DFT results

compound, symmetry, theory, Ba RMS displacement per axis at 298 K [angstrom], La RMS displacement per axis at 298 K [angstrom], Zr RMS displacement per axis at 298 K [angstrom], N RMS displacement per axis at 298 K [angstrom]
BaLaZrN3, "P2_1/m, #11", r2SCAN, 0.086, 0.074, 0.067, 0.093